{"compound": "bare Si(100)-p(2×2) buckled-dimer surface", "system": "etch step (*Si)2(*SiCl)SiCl → the surface without it + SiCl2(g) (SiCl2 leaving, with its neighbour's Cl; once the site has reacted with 1 Cl2), 1.18 nm² cell", "method": "r²SCAN+rVV10", "remark": "for the first to leave a perfect terrace", "zero-point correction to the reaction energy (to the separated products) [eV]": -0.13}
{"compound": "otherwise H-covered Si(001)-2×1", "system": "reaction H* + Br* → HBr(g) (recombinative desorption) at the two atoms of one dimer (Si-H and Ge-Br), 2.36 nm² cell", "method": "r²SCAN+rVV10", "zero-point correction to the reaction energy (to the separated products) [eV]": -0.08}